Computed values

At the ωB97X-D3(BJ) level, the transition state of the gas-phase protolysis Al(C2H5)2Cl + HCl → Al(C2H5)Cl2 + C2H6 (singlet path) shows a breaking Al–C bond length of 2.03 Å, a Mayer bond order of the breaking Al–C bond of 0.84, a breaking H–Cl bond length of 1.41 Å, a Mayer bond order of the breaking H–Cl bond of 0.66, an interatomic distance R(Al-Cl) of the incipient bond of 2.46 Å and a Mayer's bond order for the nascent aluminum-chlorine bond of 0.47.
At the RPBE level, tetragonal Sn in I4$_{1}$/amd, #141 (β-tin type, [001] shear on (010), remaining stresses relaxed to zero) (remark: the same calculation in r2SCAN missed its lab check; so low a stress is rough, and there may be a later peak; the functionals may not fail in the same way; the crystal gives way abruptly) shows an ideal shear strength (first maximum of the true stress) of 0.72 GPa.
According to LAK on r²SCAN+rVV10 geometries, Tc-substituted 2H-MoS$_{2}$ (P63/mmc, 4.17% of Mo replaced, N_Tc = 7.7×10²⁰ cm⁻³) (bulk layered, fixed cell of the undoped crystal (r2SCAN+rVV10), periodic neutral dopants, C2v site, SOC excluded) (remark: not checked against measurements; another form is close in energy, and other methods may prefer it) has a change in VBM energy due to doping, with the host atom cores as reference of -0.032 eV, a valence-band-edge spectral weight after doping of 95 %, a VBM weight on Tc of 4.1 % and a VB edge exchange splitting (minority spin minus majority spin) of 0.055 eV.
At the rev-vdW-DF2//r²SCAN+rVV10 level, the reaction Hf* + 4 F* + 4 HNMe2(g) → Hf vacancy + Hf(NMe2)4(g) + 4 HF(g) at a top Hf atom (originally bonded to 6 F) on amorphous HfF4 (1.39 nm² cell) (remark: r2SCAN+rVV10 missed its lab check on which materials etch; one site of one small amorphous model) shows an overall reaction energy, normalized per atom removed of 6.79 eV.
At the HISS level, the (V_O + N) complex near the interface of La-doped HfO$_{2}$/SiO$_{2}$ on Si(001) (interface 2, first SiO$_{2}$/HfO$_{2}$ contact, 0.2 Å inside a-HfO$_{2}$) (remark: one site in one model; includes a wider rearrangement of the stack; a lower structure may be missing; not checked against measurements) shows an energy of the passivation reaction with respect to free N$_{2}$ molecules, for a Fermi level at the center of the Si bandgap (negative values exothermic) of 1.12 eV and an E(products) − E(reactants) for passivation by NH$_{3}$ yielding 3/2 H$_{2}$, with ε$_{F}$ at silicon midgap of 2.35 eV.
At the LAK on r²SCAN geometries level, an In atom (bonded to 5 O; 2.93 Å from the defect) at interstitial H (charge +1; as a hydroxyl; nearest metals Zn at 2.4 Å, Zn at 2.5 Å, Zn at 2.5 Å, In at 2.6 Å and Zn at 2.6 Å) in indium zinc oxide (amorphous, 1 In per 2 Zn) (remark: such values missed their lab check, which had only other elements; a learned potential made the glass) shows a ¹¹⁵In NQCC (C_Q) of 241 MHz.
According to ωB97M-V//r²SCAN+rVV10, the reaction Sc* + 3 F* + 2 H2O(g) → Sc vacancy + ScF(OH)2(g) + 2 HF(g) at a top Sc atom (originally bonded to 5 F) on fivefold site of ScF$_{3}$(100) (1.62 nm² surface cell) (remark: r2SCAN+rVV10 missed its lab check on which materials etch; includes a rearrangement of the surface; the vacancy's form may be peculiar to r2SCAN+rVV10) has an overall reaction energy, normalized per atom removed of 6.60 eV.
At the HSE06 level, V_O near the a-La$_{2}$O$_{3}$/a-HfO$_{2}$ interface (5.8 Å from interface 2 in a-La$_{2}$O$_{3}$, coordinated by 4 La) (remark: one site in one model) shows a net magnetic moment (spin only) in charge state +2 of 0.00 μB and a shortest La-La distance across the vacancy in charge state +2 of 3.97 Å.